First-principles data

rev-vdW-DF2 predicts that the band of the symmetric Si-C stretch of CH3 bonded to Si (mixed with the symmetric Si-O stretch of O bonded to two Si; motion of the slab's own bonds; one mode per cell) at the reacting site after the step O-H* + SiMe3(OEt) → O-SiMe3* + EtOH on amorphous SiO2 with 4.1 OH/nm² (1.5 nm² cell) (remark: such values missed their lab check in r2SCAN+rVV10; one small patch, and a learned potential made the glass; the product may have lower forms; less sure, as it couples to atoms that were held) has a wave number (harmonic) of 577 cm⁻¹.